At the GGA-PBEsol level, Pd5ZnP in P4/mmm (remark: not checked against measurements) shows a ρ₀λ product along a (constant mean free path approximation) of 16.4 ×10⁻¹⁶ Ω m², a ρ₀λ product along c (constant mean free path approximation) of 11.6 ×10⁻¹⁶ Ω m² and a product of bulk resistivity and electron mean free path, averaged over current directions, with constant mean free path of 14.4 ×10⁻¹⁶ Ω m². At the RPBE level, CrB-type VB in Cmcm (remark: not checked against measurements) shows a ρ₀λ product along a (constant mean free path approximation) of 18.0 ×10⁻¹⁶ Ω m², a ρ₀λ product along b (constant mean free path approximation) of 11.8 ×10⁻¹⁶ Ω m², a ρ₀λ product along c (constant mean free path approximation) of 11.8 ×10⁻¹⁶ Ω m² and a product of bulk resistivity and electron mean free path, averaged over current directions, with constant mean free path of 13.3 ×10⁻¹⁶ Ω m². At the r2SCAN+SOC level, ZrIrSn in P-62c (r2SCAN structure) shows a ρ₀λ product along a (constant mean free path approximation) of 84.2 ×10⁻¹⁶ Ω m², a ρ₀λ product along c (constant mean free path approximation) of 24.5 ×10⁻¹⁶ Ω m² and a resistivity scaling figure of merit ρλ (constant-λ approximation, from orientation-averaged σ) of 46.5 ×10⁻¹⁶ Ω m². According to r2SCAN+SOC, ZrTi2O in Cmmm (structure optimized with r2SCAN, axes chosen so that b > a > c) has a ρ₀λ product along a (constant mean free path approximation) of 11.3 ×10⁻¹⁶ Ω m², a ρ₀λ product along b (constant mean free path approximation) of 14.1 ×10⁻¹⁶ Ω m², a ρ₀λ product along c (constant mean free path approximation) of 22.8 ×10⁻¹⁶ Ω m² and a resistivity scaling figure of merit ρλ (constant-λ approximation, from orientation-averaged σ) of 14.7 ×10⁻¹⁶ Ω m².